First-principles data

Calculations on CaAg$_2$SnSe$_4$ (#82) with DFT-HSE06 (remark: doubtful: it includes the strain energy of another functional's geometry) yield a formation energy per atom of -0.73 eV per atom.
With PET-OMat-S (machine-learned potential), we obtain for Ge$_3$C (#44) a formation energy per atom of 0.60 eV per atom.
Calculations on HfNiCuIn (#216) with DFT-HSE06 yield a formation energy per atom of -0.37 eV per atom.
Calculations on Ta2NbAsN2 (Amm2) with DFT-PBEsol yield a formation energy per atom of -0.89 eV per atom.